When ordered In0.5Ga0.5S0.25Se0.75 (space group #160) is calculated with DFT-LDA, the atomic volume is 25.0 A^3/atom.